DFT results

one Al atom on suspended single-layer 1H-MoS2 with a vacancy cluster of one Mo plus three nearest-neighbour S atoms, cut from the top face (at the transition state for passing through) was studied in r²SCAN+rVV10 (remark: the top is a crossing of two electronic states), where its distortion energy of the sheet equals 1.05 eV.
Interstitial Au in monoclinic ZrO2 [P21/c] was studied in r²SCAN with HSE06 band edges (remark: a lower state may be missing; the carriers may be the host's own; an unsure finite-size correction; such peaks were too low in GaN), where its peak photon energy emitted if electron capture by the +3 charge state is radiative equals 1.74 eV.